{"formula": "diffusion of subsurface O toward the Si/Ti-terminated Ti5Si3(0001) surface", "case": "2.1 O atoms/nm², from its most stable site up to 2.15 Å deep to that on the surface", "xc": "BEEF-vdW + harmonic transition-state theory on rescaled rev-vdW-DF2 geometries and vibrations", "remark": "not checked against measurements", "log₁₀ k (T = 200 °C, k in s⁻¹)": -2.2, "log₁₀ k (T = 300 °C, k in s⁻¹)": 0.4, "log₁₀ k (T = 400 °C, k in s⁻¹)": 2.2}
{"formula": "normal-density SiO2 continuous random network generated by bond switching", "case": "reaction Si-O + HBr → Si-Br + H-O of one molecule with one Si-O bond, at one 1.64 Å bond picked for a low transition state, with the attacked Si bonded to 4 O, and the leaving O to 2 Si at an angle of 113° to the bond", "xc": "transition-state theory on r2SCAN+rVV10", "remark": "not checked against measurements; the glass is a bond-switching model; may be several orders of magnitude too high; the highest of 2 saddles; rough, as the saddle's unstable mode wasn't resolved; no tunnelling or back reaction", "log10(k/s⁻¹) at 25 °C, with the molecule already next to the bond": -4.2, "reaction rate per bond at 25 °C in equilibrium with a gas reservoir at 1 bar (log10 of the value in s⁻¹)": -8.0}